DFT results

We ran r2SCAN on triclinic RbGaSi3O8 (P-1) and found that its formation energy is -2.80 eV per atom.
When Bi<sub>2</sub>PtPd<sub>4</sub> (C2/m, no. 12) is calculated with r2SCAN, the interband ε2 (3 eV) is 11 and the interband ε2 (5 eV) is 7.2.
We ran r2SCAN+rVV10 on AgSCl (Cm, no. 8) and found that its volume is 22.7 Å³ per atom.
When Fe<sub>2</sub>KRbBr<sub>8</sub> (P-1, no. 2) is calculated with r2SCAN+U+rVV10, the distance to the next valence band of its spin is 0.00 eV.
When Cu<sub>3</sub>NaK<sub>4</sub>F<sub>12</sub> (Im-3m, no. 229) is calculated with r2SCAN, the energy above hull is 0.0 meV/atom, the cohesive energy is 3.85 eV/atom and the density is 3.73 g/cm³.
When Sr4AsPCl2 (P2/m) is calculated with r2SCAN+rVV10, the field gradient Vzz (As) is 4.83 ×10²¹ V/m², the field gradient's asymmetry (As) is 0.13, the quadrupole coupling size (As) is 36.3 MHz, the highest NQR line (As) is 18.2 MHz, the field gradient Vzz (P) is 2.03 ×10²¹ V/m² and the field gradient's asymmetry (P) is 0.13.
We ran HSE06 on VCu<sub>3</sub>Te<sub>2</sub>S<sub>2</sub> (Cmm2, no. 35) and found that its calculated band gap is 1.28 eV.
When C<sub>18</sub>H<sub>16</sub>AuCl<sub>2</sub>N<sub>2</sub>P (P-1, no. 2) is calculated with r2SCAN+rVV10, the field gradient Vzz (P) is -5.25 ×10²¹ V/m² and the field gradient's asymmetry (P) is 0.08.
We ran r2SCAN on SnAu<sub>2</sub> (I4/mmm, no. 139) and found that its plasma frequency is 7.44 eV, its rms Fermi velocity is 12.2 ×10⁵ m/s, its resistivity times mean free path is 11.3 ×10⁻¹⁶ Ω m², its lowest plasma frequency is 6.30 eV, its highest plasma frequency is 7.94 eV and its resistivity times mean free path along best axis is 10.2 ×10⁻¹⁶ Ω m².
When AuSb2O6 (P42/mnm) is calculated with r2SCAN, the states at Fermi level with spin-orbit coupling is 0.19 per eV per atom.
We ran r2SCAN on Pt<sub>5</sub>Pd<sub>7</sub> (Cm, no. 8) and found that its states at the Fermi level is 1.48 per eV per atom.
We ran r2SCAN on Pt<sub>2</sub>Ba<sub>3</sub> (R-3c, no. 167) and found that its calculated band gap with spin-orbit coupling is 0.00 eV.